Calculated properties

crystal	symmetry	system	theory	remark	isotropic hyperfine parameter a(⁶⁹Ga) [MHz]	b(⁶⁹Ga) (axial hf term, A∥ = a + 2b) [MHz]
wurtzite GaN	P63mc	As on N's site next to Mn on Ga's site, charge -1, spin 5/2, about C3v symmetry, nucleus: Ga with 4 N at 1.96 to 1.98 Å, 5.66 Å from the atom with the most spin	DD-PBE0 on HSE06 geometries	the isotropic part lacks core polarization	-2.02	0.21